{"formula": "an As vacancy near the interface of Al2O3 on cation-terminated In0.5Ga0.5As(001)", "case": "7.9 Å into the In0.5Ga0.5As from interface 1, the upper cation-terminated (001) face of In0.5Ga0.5As against Al2O3", "xc": "hybrid DFT (HSE06)", "remark": "one site in one model; one charge is only metastable; this method missed its lab check", "ε(+1/0) − E_VBM, In0.5Ga0.5As [eV]": 0.76, "ε(+1/-1) − E_VBM, In0.5Ga0.5As [eV]": 0.72, "ε(0/-1) − E_VBM, In0.5Ga0.5As [eV]": 0.68, "ε(-1/-2) − E_VBM, In0.5Ga0.5As [eV]": 1.15}